Calculated properties

* V_N near the Si<sub>3</sub>N<sub>4</sub>/Si(111) interface, distance to interface 2 = 4.2 Å, in a-Si<sub>3</sub>N<sub>4</sub>, Si coordination number 3: HSE06 (remark: one site in one model; one charge is only metastable; includes a wider rearrangement of the stack; not converged with the cell's size; this method missed its lab check) vertical charge transition level above the Si VBM (charge -1 → 0) 0.43 eV, reorganisation energy released in charge state 0 after vertical charge transition from -1 1.24 eV, mass-weighted structural difference between the equilibrium geometries in charge states 0 and -1 2.7 amu^½ Å
* near-interface Si dangling bond (two Si neighbors and one O neighbor) in the HfO<sub>2</sub>/nitrided SiO<sub>2</sub> gate stack on Si(001), 0.4 Å beneath the top (001) surface of Si in contact with SiO<sub>2</sub>, interface 1: HSE06 (remark: one site in one model; this method failed its lab check) vertical charge transition level above the Si VBM (charge -1 → 0) 0.57 eV, reorganisation energy released in charge state 0 after vertical charge transition from -1 0.54 eV, mass-weighted structural difference between the equilibrium geometries in charge states 0 and -1 3.5 amu^½ Å
* a Si vacancy near the interface of SiO2 on Si(001) (model 3), 0.6 Å into the Si from interface 2, at a site bonded to 2 O + 2 Si: HSE06 (remark: one site in one model; includes a wider rearrangement of the stack; not converged with the cell's size; this method missed its lab check) vertical charge transition level above the Si VBM (charge +1 → 0) 0.47 eV, reorganisation energy released in charge state 0 after vertical charge transition from +1 0.30 eV, vertical charge transition level above the Si VBM (charge 0 → +1) -0.11 eV, reorganisation energy released in charge state +1 after vertical charge transition from 0 0.28 eV, mass-weighted structural difference between the equilibrium geometries in charge states +1 and 0 2.6 amu^½ Å
* H_i in the interfacial region of Si<sub>4</sub>O<sub>5</sub>N<sub>2</sub> on Si(001), 0.5 Å from interface 1 in a-Si<sub>4</sub>O<sub>5</sub>N<sub>2</sub>, bonded to 1 Si for q = +1 and to 1 Si for q = -1: HSE06 (remark: one site in one model; one charge is only metastable; includes a wider rearrangement of the stack; a lower state of another sort isn't counted; the H stays a proton, with its electrons on the stack's own atoms; not converged with the cell's size; this method missed its lab check; includes rebonding) vertical charge transition level above the Si VBM (charge 0 → +1) -0.08 eV, reorganisation energy released in charge state +1 after vertical charge transition from 0 1.25 eV, mass-weighted structural difference between the equilibrium geometries in charge states +1 and 0 15.4 amu^½ Å
* V_O near the HfO<sub>2</sub>/Si(001) interface, 2.7 Å inside amorphous HfO<sub>2</sub> from interface 1 between HfO<sub>2</sub> and the upper (001) surface of Si, 3-fold Hf-coordinated site: HSE06 (remark: one site in one model; one charge is only metastable; a nearby site is lower; a lower state of another sort isn't counted; not converged with the cell's size; a lower structure may be missing; this method missed its lab check; includes rebonding) vertical charge transition level above the Si VBM (charge +1 → +2) 0.46 eV, reorganisation energy released in charge state +2 after vertical charge transition from +1 1.17 eV, mass-weighted structural difference between the equilibrium geometries in charge states +2 and +1 15.3 amu^½ Å
* O vacancy near the interface of Hf<sub>0.5</sub>Zr<sub>0.5</sub>O<sub>2</sub>/SiO<sub>2</sub> on the (001) surface of Si, 3.7 Å into the amorphous Hf0.5Zr0.5O2 from interface 3, the second interface of SiO2 with Hf0.5Zr0.5O2, at a site bonded to 2 Hf + 1 Zr: HSE06 (remark: one site in one model; a metastable level; not converged with the cell's size; this method missed its lab check; includes rebonding) vertical charge transition level above the Si VBM (charge +1 → 0) 1.41 eV, reorganisation energy released in charge state 0 after vertical charge transition from +1 0.87 eV, mass-weighted structural difference between the equilibrium geometries in charge states +1 and 0 6.9 amu^½ Å